crystal; symmetry; system; method; remark; result
hexagonal Ir3Co (11-20) surface; P-6m2; 5.4 Å thick layer; optB88-vdW; doubtful: it includes the strain energy of another functional's geometry; surface energy γ 3.5 J m⁻²
monoclinic Pt3Au2Cu4; C2/m; -; EAM (force field); -; lowest optical phonon frequency at Γ (imaginary shown as negative) 60.28 cm^-1
tetragonal BaAu2GaAl (100) surface; P4/nmm; 4.6 Å thick layer; r2SCAN; -; surface energy γ 0.7 J m⁻²
triclinic ZnCrPO5; P-1; -; r2SCANh; -; "theoretical widest DOS gap near the Fermi level E_F 3.611 eV; theoretical highest occupied to lowest unoccupied eigenvalue gap 3.611 eV; largest single-site spin moment (m_max) 2.508 μB"
tetragonal Rb2TiBrCl5; I4mm; -; PET-OMat-S+D3(BJ) (machine-learned potential); -; cell volume per atom 28 Å³ per atom
tetragonal Ti5Ru4Pd; P4/mmm; -; HSE06; -; density of states within about 0.2 eV of the Fermi energy 0.506 states/eV per atom
tetragonal ZnHfN2; I-42d; neutral hafnium-on-zinc antisite, supercell size: 32 atoms, reference: pure elements; HSE06; doubtful: it includes the strain energy of another functional's geometry; E_f -0.5 eV
1T-HfTe2; -; two-dimensional structure, thickness of 2 layers; r2SCAN; -; WF 4.8 eV